{"compound": "Hf5 N8 Nb1 Sc2", "space_group": "No. 194", "method": "r2SCAN", "B_0 [GPa]": 266}
{"compound": "Al1 Cu1 Te2", "space_group": "No. 29", "method": "r²SCAN+rVV10", "B_0 [GPa]": 32}
{"compound": "C27 Ta26 Y1", "space_group": "No. 225", "method": "r2SCAN", "B_0 [GPa]": 330}
{"compound": "B2 Pt13", "space_group": "No. 2", "method": "r2SCAN", "B_0 [GPa]": 235}
{"compound": "Ba2 Ge1 S4", "space_group": "No. 62", "method": "r2SCAN", "B_0 [GPa]": 35}
{"compound": "Co1 Ni1 Zn1", "space_group": "No. 164", "method": "r2SCAN", "B_0 [GPa]": 164}
{"compound": "Al3 F18 K1 Si2", "space_group": "No. 164", "method": "r2SCAN", "B_0 [GPa]": 26}
{"compound": "ordered Ba0.1Ca0.9Ir2", "space_group": "No. 166", "method": "r2SCAN", "B_0 [GPa]": 177}
{"compound": "C4 Cu1 K3 N4", "space_group": "No. 161", "method": "r²SCAN+rVV10", "B_0 [GPa]": 22}
{"compound": "Fe3 O8 Rh1 Zn2", "space_group": "No. 166", "method": "r²SCAN+U", "B_0 [GPa]": 189}
{"compound": "Ca1 Mn1 Na1 O12 P3 V2", "space_group": "No. 15", "method": "r²SCAN+U", "B_0 [GPa]": 115}
{"compound": "ordered HfPtSn0.5Ge0.5", "space_group": "No. 160", "method": "r²SCAN+rVV10", "B_0 [GPa]": 162}